Simulation summary

## B$_2$O$_6$Rb$_3$Tm (space group No. 164)
r²SCAN results
VB1–VB2 splitting: 0.24 eV

## BiC$_2$SbTi$_4$ (space group No. 187)
r²SCAN results
volume per atom: 15.4 Å3/atom

## Ba$_2$MgP$_2$ (space group No. 72)
r²SCAN with spin–orbit coupling results
spin splitting of the valence band: 0.00 meV
valence-band linear Rashba/Dresselhaus spin-splitting coefficient: 0.00 eV Å
conduction band spin-splitting energy: 0.00 meV
coefficient α of the linear-in-k spin splitting in the conduction band: 0.00 eV Å

## F$_6$InTiZn (space group No. 15)
r²SCAN+U results
volume per atom: 16.6 Å3/atom